formula & space group & functional & calculated band gap [eV] \\
\hline
Cd$_{2}$TlMn$_{3}$Ti$_{6}$ & Cmmm & HISS+SOC & 0.0 \\